Calculated properties

| Formula | Symmetry | Case | Functional | Remark | Result |
|---|---|---|---|---|---|
| reaction Hf(CH3)2Cp2* → Hf(cyclo[CCHCHCHCH])(CH3)2(Cp)* + H* on Si-terminated HfSi(210) (axes b < c < a) | - | - | rev-vdW-DF2 | this method missed its lab check | energy barrier for the surface reaction from the adsorbed initial state 0.98 eV; apparent activation barrier, referenced to the gas-phase reactant -0.29 eV |
| 4H-silicon carbide | - | defect pair of substitutional magnesium on the silicon site and substitutional phosphorus on the silicon site, 4H polytype, charge 0, C1 symmetry | HSE06 at r2SCAN's lattice | - | defect bond length d_P-C (shortest) 1.739 Å |
| GaN (gallium nitride) | - | defect pair of substitutional arsenic on the nitrogen site and substitutional calcium on the gallium site, in its lowest form at each charge | HSE06 | a charge isn't stable at this strain; not checked against measurements | thermodynamic transition level ε(+2/+1) relative to the valence band maximum under +2% biaxial strain in the (001) plane 0.416 eV |
| a single Re adatom on monolayer 1T-HfS2 | - | - | transition-state theory on r2SCAN+rVV10 | this method missed its lab check on barriers; may depend on the cell and k-mesh; the prefactor is assumed, and may be tenfold off | jump rate per path along the easiest diffusion direction at 25 °C 2.5 s⁻¹; jump rate per path along the easiest diffusion direction at 100 °C 980 s⁻¹; jump rate per path along the easiest diffusion direction at 250 °C 950000 s⁻¹; jump rate per path along the easiest diffusion direction at 400 °C 4.6e+07 s⁻¹ |
| amorphous gallium zinc oxide with an atomic Ga:Zn ratio of 1:1 | - | O atom (neighbours Ga at 1.80 Å (which has 4 O), Ga at 1.84 Å (4 O), Zn at 1.96 Å (4 O)), defect-free, quenched sample 5 | LAK ΔSCF on r2SCAN geometries | not checked against measurements; a learned potential made the glass | O 1s XPS binding energy shift vs. the mean over O atoms in the defect-free film -0.09 eV |
| clean Si(111)-(2×2) with adatoms | - | neutral S atom on Si's site, 1.54 nm² cell | RPBE//r2SCAN+rVV10 | r2SCAN+rVV10 missed its lab check; includes a rearrangement of the surface | E_seg (layer 6 → layer 1, site beneath an adatom), negative if favorable -1.50 eV; E_seg, 6th atomic layer → surface-layer 3-fold site, negative if favorable -2.10 eV; ΔE_seg from layer 6 to layer 2, negative when the atom prefers layer 2 -1.06 eV; E_seg(6→3), negative = favourable -0.80 eV |
| B4C | Cm | Bi on C's site, on the 2a site with 6 B neighbours at a mean 1.74 Å | DD-RSH-CAM | - | minimum Bi–B interatomic distance in charge state +1 1.97 Å; distance of the Bi atom from the lattice site, charge +1 0.37 Å; minimum Bi–B interatomic distance in charge state -1 2.02 Å; distance of the Bi atom from the lattice site, charge -1 0.44 Å |
| clean monoclinic ZrO2(-111) slab | - | C atom (in C12H29N3Ta; bonded to 2 H, N and C; one of 4 alike) of reacted Ta(NtBu)(NEt2)3 (split into C12H29N3Ta (on O and Zr) and C4H10N (on Zr)), coverage 0.56 per nm² | r2SCAN ΔSCF on r2SCAN+rVV10 geometries | its lab check passed, but had no case like this; other products may be lower | C 1s binding energy (referenced to the vacuum level of the adsorbate-free surface, calibrated to one measured line) 291.17 eV |
| gas-phase silylation reaction WO2Cl2 + SiHCl3 → WO2(SiCl3)Cl + HCl | - | - | ωB97X-D3(BJ) | - | newly formed W–Si bond distance in product 1 2.54 Å; BO_Mayer(W–Si) of the new bond in product 1 0.86; Hirshfeld charge of W in the first product 0.67 e; distance between the newly bonded H and Cl atoms in the second product 1.28 Å; Mayer's bond order for the new hydrogen-chlorine bond in the second-listed product 0.99 |
| the aqueous cleavage of the Si-O bond of SiF-O at a corner of the prism Si6O9, on the edge between its two triangles, whose other corners bear H (a cluster model of SiO2) by acid hydrolysis with H3O⁺ | - | 3 further explicit waters, etchant at 1 mol/L, associative path | ωB97M-V/SMD//B3LYP-D4 | this method missed its lab check; probably too high, as the hydronium must stay beside the bond | ΔG of the reactant complex vs. separated reactants (25 °C) 38.7 kJ/mol; Gibbs free energy of the first transition state (Si-O bond formation) relative to the separated reactants at 25 °C 72.4 kJ/mol; free energy of intermediate 1 (adduct) at 25 °C with respect to the separated reactants 68.4 kJ/mol; ΔG of TS2 vs. separated reactants (Si–O formation, 25 °C) 92.3 kJ/mol; Gibbs free energy of the second intermediate (adduct) relative to the separated reactants at 25 °C 86.6 kJ/mol; Gibbs free energy change for forming the third intermediate (adduct) from the isolated reactants at 25 °C 95.7 kJ/mol |
| CH3CH(CH3)OH* dissociation into CH3C(CH3)OH* + H* on the Ru(0001) surface at an acac coverage of 2.5 nm⁻² | - | 1.59 nm² cell, acac: acetylacetonate | r2SCAN+rVV10//rev-vdW-DF2 | the same calculation in rev-vdW-DF2 missed its lab check on clean surfaces' barriers; the barrier may be too high, as the path starts above the reactants' lowest state; the clean surface's cell may differ in width | transition-state destabilisation relative to the clean surface, both energies referenced to the gas (positive = less stable) 0.82 eV |
| theta-alumina | - | defect pair of substitutional gallium on the aluminum site and substitutional hafnium on the aluminum site, in its lowest form at each charge | HSE06 | it may have changed its form; not checked against measurements | change in defect formation energy at +2% biaxial strain in the (001) plane for charge state -1, with the Fermi level at the VBM -538 meV |
| Mo (molybdenum) | Im-3m, cubic | substitutional-interstitial Mg-N pair (Mg on the Mo site), 108-site supercell, 1.91 Å apart, sharing 4 host neighbours, N beside 5 Mo | r2SCAN | - | minimum N-Mo distance 1.93 Å |
| interstitial oxygen near the interface between Si4O5N2 and Si(001) | - | 0.1 Å into the amorphous Si4O5N2 from interface 1, bonded to 2 Si at charge 0, bonded to 2 Si at charge -2 | TASK | one site in one model; shallow levels aren't counted | charge state stable for all Fermi levels in the Si band gap 0.00 e |
| F-Si(100)(2×1) with one Si-F bond on each dimer atom | - | one impact of a neutral 15 eV Ar atom, incident along the normal, aimed at a point 0.1 Å from the middle of the widest gap between the top atoms, on a line that passes 1.89 Å from Si 1.2 Å below the top and 0.15 Å from Si 2.5 Å below the top, slab at 0 K, depths below the host's highest atom, negative above it | r2SCAN molecular dynamics | one trajectory, not a mean | projectile dNN (t = 49.1 fs) 2.06 Å; projectile dNN (t = 53.9 fs) 1.90 Å; projectile dNN (t = 155.6 fs) 3.00 Å; projectile dNN (t = 281.6 fs) 2.43 Å; projectile dNN (t = 386.6 fs) 3.59 Å; projectile dNN (t = 476.6 fs) 3.62 Å |
| gas-phase dissociation Mn(EtCp)(OH) → Mn(EtCp) + OH | - | - | B2GP-PLYP-D3(BJ)//ωB97X-D3(BJ) | not checked against measurements | BDE(0 K) 4.17 eV |